Simulation summary

sinoite (disilicon dinitride oxide), defect pair of an aluminum substitutional on silicon and a boron substitutional on silicon, charge 0, spin 1, about C1 symmetry, nucleus: B with 1 O at 1.44 Å and 3 N at 1.54 to 1.66 Å, part of the defect, 1.58 Å from the atom with the most spin by HSE06 → ¹¹B nuclear quadrupole coupling eQV_zz/h 0.90 MHz, asymmetry parameter of the electric-field-gradient (EFG) tensor 0.69, integrated spin magnetization in the atom's Voronoi volume -0.020 electrons, l = 0 projected spin population in the atom's PAW sphere -0.008 electrons, p-orbital spin population in the atom's PAW sphere -0.026 electrons
(0001)-oriented 4H-SiC in which every outermost silicon atom carries one hydrogen atom, etch step (*C)Si(OH)3 + H2O(g) + H2O(g) → *CH + H2O(g) + Si(OH)4(g) (H2O breaking the last Si-C back bond, with a second H2O as the proton's relay; once the site has reacted with 2 H2O), 0.98 nm² cell by r2SCAN+rVV10 (remark: on the hexagonally stacked one of this polytype's two terraces; other bonds change too) → ZPE correction to the activation energy from the adsorbed state -0.15 eV, ZPE correction to the transition-state energy relative to the separated reactants 0.04 eV
rhombohedral barium titanate, interstitial palladium atom by r2SCAN → Bader charge of the Pd atom in charge state +4 1.04 e, Bader charge of the Pd atom in charge state +3 0.94 e, Bader charge of the Pd atom in charge state +2 0.78 e, Bader charge of the Pd atom in charge state +1 0.49 e, Bader charge of the Pd atom in charge state 0 0.16 e
reaction Hf(CH3)(Cp)* → Hf(CH3)* + (Cp)* on Hf/N-terminated HfN(100) by harmonic transition-state theory on rev-vdW-DF2 (remark: this method missed its lab check on barriers; DFT didn't follow the whole path) → base-10 logarithm of the forward reaction rate constant in s⁻¹ at 200 °C -3.5, base-10 logarithm of the forward reaction rate constant in s⁻¹ at 300 °C -0.7, base-10 logarithm of the forward reaction rate constant in s⁻¹ at 400 °C 1.2, lg(k_rev/s⁻¹) at 300 °C, site-normalised, unit coverages 9.3
SiH3 adsorbed on the O-precovered (12.9 nm⁻²), Si-terminated (112) surface of tetragonal WSi2, 1.24 nm² cell by RPBE//rev-vdW-DF2 (remark: the same calculation in rev-vdW-DF2 missed its lab check on clean surfaces; the surface itself rearranges; may include a further rebuilding of the surface) → energy of formation from SiH4(g) and H2(g) 0.40 eV
ordered In0.5Al0.5P (P-4m2), germanium substitutional on indium by DD-RSH-CAM (remark: a lower state may be missing; a charge may not be stable; this method missed its lab check) → (0/−1) defect level above the top of the valence band 2.28 eV, (0/−1) defect level below the bottom of the conduction band 0.09 eV
adsorbate-free Mo(110), C atom (bonded to O and 3 C; C-O 1.42 Å, C-C 1.53 Å) of intact adsorbed Hf(OtBu)4, coverage 0.65 per nm² by r2SCAN on r2SCAN+rVV10 geometries → atoms-in-molecules (AIM) charge on C in the ground state 0.60 e
OsAl (Pm-3m), Rh migration by the vacancy mechanism, on Os's site, paired with a vacancy of Os by PBEsol on r2SCAN geometries (remark: not checked against measurements) → solute–vacancy binding enthalpy at 0 K (positive when the pair is bound) 0.12 eV
ordered Hf0.5Zr0.5O2 (Pc), defect pair of a tantalum substitutional on hafnium and the zirconium vacancy, an ordered alloy, in its lowest form at each charge by HSE06 (remark: not checked against measurements) → P_min (q = -3, EF at VBM), lowest principal value of the elastic dipole tensor Pij (P > 0 for expansion) 0.9 eV, intermediate principal double-force moment of the defect (elastic dipole, positive = expansive), charge -3, Fermi level at the top of the valence band 12.0 eV, maximum eigenvalue of the elastic dipole tensor Pij for q = -3 and EF = E_VBM (positive = expansive) 13.7 eV
reactant complex of the gas-phase abstraction SiH(N(CH3)2)3 + OH → SiH(N(CH2)(CH3))(N(CH3)2)2 + H2O, doublet by ωB97X-D3(BJ) → length of the C–H bond that is cleaved in the reaction 1.10 Å, C–H Mayer BO (bond cleaved in the reaction) 0.95, O-H internuclear distance for the bond formed in going from reactants to products 2.21 Å, Mayer bond order of the new O–H bond made by the reaction 0.00
alpha-aluminum fluoride (R-3c), interstitial gold atom by r2SCAN → Au–F nearest-neighbour bond length for charge +2 2.09 Å, Au–F nearest-neighbour bond length for charge 0 2.39 Å
a-SiO2 surface at a coverage of 4.1 OH/nm², band of the umbrella of CH3 bonded to N (one mode per cell) at the reacting site after the step (O)2Hf(NEtMe)2* + H2O → (O)2Hf(NEtMe)(OH)* + HNEtMe (earlier: Hf(NEtMe)4 binds at O-H and loses NEtMe as HNEtMe, then the grafted group loses NEtMe as HNEtMe to another O-H), 1.5 nm² cell by rev-vdW-DF2 (remark: such values missed their lab check in r2SCAN+rVV10; one small patch, and a learned potential made the glass; the product may have lower forms) → harmonic wavenumber 1399 1/cm
orthorhombic Hf0.5Zr0.5O2(100) slab supported on non-crystalline SiO2, Zr atom (bonded to 1 H at 2.03 Å and 6 O at 2.07 to 2.50 Å; bonded to the added H; 1.4 Å into the orthorhombic Hf0.5Zr0.5O2 from the interface) at an O vacancy with added 2 H (charge +2; 0.7 Å into the amorphous SiO2 from the interface) in a stack by HSE06 (remark: one small model of the interface; the alloy is an ordered stand-in; includes a wider rearrangement of the stack) → ground-state intrinsic atomic orbital charge q_IAO of Zr 1.60 e
Rh_6 on clean monoclinic ZrO2(-111), unreacted with the surface by PBEsol (remark: the same calculation in r2SCAN+rVV10 missed its lab check; the program warned about an electronic state) → energy of the non-flat (heaped or upright) geometry referenced to the flat-lying geometry -1.51 eV
Al(N(CH3)2)I adsorbed on Al/Cu-terminated η2-CuAl(001) (axes b < c < a) by optB88-vdW//rev-vdW-DF2 (remark: the same calculation in rev-vdW-DF2 missed its lab check) → formation energy relative to Al(s), CH4(g), NH3(g), HI(g) and H2(g) -1.69 eV
ZnTe (F-43m), Al on Zn's site, charge +1 by HSE06 → d_Al–Te (4 nearest Te) 2.64 Å, longitudinal force constant ΦL(Al–Te) for the 4 Te atoms nearest to Al 4.9 eV/Å²
tungsten (Im-3m), iron on a tungsten site at a coherent twin boundary (CTB) on (112) by r2SCAN → Q_Bader(Fe), site nearest the fault plane 0.12 e, distance between iron and its closest atom, for Fe on the site nearest the fault plane 2.723 Å, QTAIM charge of Fe at a site remote from the fault 0.12 e, shortest bond length of Fe in the bulk-like region away from the fault 2.734 Å, ΔV_rel at a site remote from the fault plane -3.0 Å³
amorphous In-Ga-O with In:Ga = 1:2, O atom (bonded to 3 Ga; to 4 Ga without the defect; 1.59 Å from the defect) at an O vacancy (charge 0; the missing O was bonded to 1 In and 2 Ga; nearest metals Ga at 1.7 Å, In at 1.8 Å, Ga at 2.4 Å, Ga at 3.4 Å and Ga at 3.4 Å) by HSE06 on r2SCAN geometries (remark: such values missed their lab check; a learned potential made the glass; it may ionize in a larger cell) → C_Q (e²qQ/h) of ¹⁷O 5.72 MHz
bare AlN (10-10) substrate, Cl atom (in Cl3Ti; bonded to Ti, and to Al of the surface; Cl-Ti 2.55 Å, Cl-surface Al 2.26 Å) of the adsorbed product of the step TiCl4 → TiCl3* + Cl*, coverage 1.08 per nm² by r2SCAN ΔSCF on r2SCAN+rVV10 geometries (remark: its lab check passed, but had no case like this; the product may have lower forms) → EB(Cl 2p3/2) (adsorbate-free surface E_vac = 0, calibrated to one experimental line) 204.13 eV
niobium nitride (Fm-3m), in uniaxial strain normal to (111), lateral lattice held by r2SCAN (remark: in r2SCAN the structure is unstable, or nearly so, even before it's strained) → in-plane normal stress along [1-10] at maximum stress (tension positive) 29.0 GPa, normal stress σ acting in the plane at 90° to [1-10], at the highest point of the stress-strain curve (σ > 0 in tension) 29.0 GPa, shortest Nb–N bond length at peak stress among bonds present in the unstrained crystal 2.66 Å, d_max(Nb–N) at peak stress over pairs that are neighbors at zero strain 2.66 Å
perovskite BaZrO3 with 1 Ta for Zr and 1 N for O in 8 formula units, lowest arrangement found, stress-free, space group P4, pseudocubic axes a ≤ b ≤ c by r2SCAN+rVV10 (remark: not checked against measurements; its symmetry isn't settled; includes local shifts around the defects) → average polar shift of Zr in the a direction 0.000 Å, mean polar off-centring of zirconium along the b axis 0.000 Å, avg. Zr polar shift ∥ c 0.014 Å, polarization P from ionic displacements and formal charges 4.0 μC cm⁻²
wurtzite gallium nitride (P6_3mc), defect pair of an indium substitutional on gallium and a zinc substitutional on gallium, charge 0, spin 1/2, about Cs symmetry, nucleus: N with 3 Ga at 1.94 to 1.95 Å and 1 Zn at 2.13 Å, with the most spin by r2SCAN on HSE06 geometries (remark: in a test radical the isotropic part was over 25% off the all-electron value) → isotropic ¹⁴N hfcc 20.5 MHz, nitrogen-14 anisotropic hyperfine parameter (A∥ − a)/2 14.1 MHz
monoclinic hafnium oxide (P2_1/c), defect pair of a tungsten substitutional on hafnium and an interstitial hydrogen atom, charge -1, spin 1, about C1 symmetry, nucleus: W with 1 H at 1.64 Å and 7 O at 2.01 to 2.67 Å, part of the defect and with the most spin by HSE06 (remark: transition-metal guests' couplings missed their lab check; much of the isotropic part may be the PAW potential's error; the PAW potential made test molecules' isotropic parts too large; the orbital term is left out, and may be large; the isotropic part lacks core polarization; in a test radical the isotropic part was over 25% off the all-electron value) → tungsten-183 principal hyperfine parameter of least magnitude -140 MHz, intermediate-magnitude principal value of A(¹⁸³W) -174 MHz, ¹⁸³W hyperfine coupling Azz (principal component with the largest absolute value) -179 MHz
Al1 N1 Ti2 (P6_3/mmc), B bound to the N vacancy, B next to 6 Ti by r2SCAN → energy quantum of the softest of the three localised boron vibrations with the host held fixed 73 meV, second-lowest of the three local vibrational mode energies of B (host atoms fixed) 87 meV, energy of the highest of the three local vibrational modes of B in a frozen host lattice 87 meV
protonolysis reaction PtF6(g) + HCl(g) → PtClF5(g) + HF(g) by transition-state theory with Eckart tunneling on ωB97M-V//ωB97X-D3(BJ) (remark: this method missed its lab check on rates; overstated, as the saddle lies below the reactants; strong spin-orbit coupling is left out) → log10 k at 100 °C (high-pressure limit, k in cm³ molecule⁻¹ s⁻¹) -11.1, log10 k at 200 °C (high-pressure limit, k in cm³ molecule⁻¹ s⁻¹) -11.0, log10 k at 300 °C (high-pressure limit, k in cm³ molecule⁻¹ s⁻¹) -11.0, log10 k at 400 °C (high-pressure limit, k in cm³ molecule⁻¹ s⁻¹) -11.0
clean β-Ga2O3(010) surface, reaction Ga* + 3 HCl(g) + N2H4(g) → Ga vacancy holding 3 H + GaCl3(N2H4)(g) at a top Ga atom (originally bonded to 3 O), 1.37 nm² cell by rev-vdW-DF2//r2SCAN+rVV10 (remark: not checked against measurements; the surface is metastable, as it has a lower form) → overall reaction energy, normalized per atom removed -5.10 eV
trimolybdenum silicide (Pm-3n), randomly distributed substitutional C on Mo sites, 6.2 per 100 lattice sites, or 8% of the Mo sites, atoms at rest, averaged over directions by PBEsol + Kubo-Greenwood (remark: many defects may have changed form on relaxing) → electrical resistivity in the T → 0 limit 89.9 uOhm cm, ratio of residual resistivity ρ0 to defect content 14 μΩ cm per % of sites
aqueous [Y(C10H12N2O8)(H2O)2]⁻ ion, dodecahedral, singlet, ligand bound by 2 amine N and 4 carboxyl O; ligand, in any protonation state: ethylenediaminetetraacetate by B3LYP-D4/C-PCM with 12 explicit outer waters → mean length of the Y–O bonds to the ligand's carboxyl donors 2.320 Å, ⟨r(Y–N_amine)⟩ 2.621 Å, mean Y–O(water) bond distance 2.417 Å, count of donated hydrogen bonds to outer-sphere water 4, number of hydrogen bonds accepted from outer-sphere water molecules 10
Ge(100)(2×1) with two I atoms per dimer (one on each Ge), etch step F2(g) → F (on a further I) + F (on a further I), with none of the surface's bonds parted, and I-I formed (the first reaction of F2 near the Ge-Ge dimer bond of (*Ge)2(*GeI)GeI), 1.28 nm² cell by r2SCAN+rVV10 → zero-point vibrational energy (ZPVE) contribution to the reaction energy from isolated reactants to product 0.01 eV
α-alumina (R-3c), defect pair of a carbon substitutional on oxygen and an yttrium substitutional on aluminum, charge +1, spin 1/2, about C1 symmetry, nucleus: Al with 5 O at 1.84 to 1.99 Å and 1 C at 1.98 Å, 1.98 Å from the atom with the most spin by HSE06 (remark: a lower, rearranged state exists; the isotropic part lacks core polarization) → smallest-magnitude principal component of A(²⁷Al) -32.4 MHz, ²⁷Al principal hyperfine constant Aii (middle in magnitude) -33.8 MHz, aluminum-27 A-tensor principal value with the largest magnitude -35.0 MHz
aqueous conversion of [Te(C4H3O6)(OH)4]⁻ (octahedral, singlet, ligand bound by 2 alcohol O, protonated at carboxyl O) to [Te(C4H3O6)(OH)4]⁻ (octahedral, singlet, ligand bound by 1 alcohol O and 1 carboxyl O, protonated at alcohol O), ligand, in any protonation state: L-tartrate by PBE0-D3(BJ)/SMD//B3LYP-D4 with no outer waters (remark: not checked against measurements) → ΔG°(25 °C) 2.7 kJ mol⁻¹
a Si dangling bond (backed by three O) with added NH2 near the interface of nitrided SiO2 on Si(001), 5.9 Å into the amorphous SiO2 from interface 1 by r2SCAN (remark: one site in one model; this method missed its lab check) → equilibrium N-H bond length, charge state 0 0.999 Å, harmonic ν(N-H) at charge state 0 3706 1/cm, anharmonic N–H stretch-mode frequency at charge state 0 3567 1/cm, harmonic ω(N-D) at charge state 0 2708 1/cm, anharmonic stretch wavenumber of the N-D bond, charge 0 2633 1/cm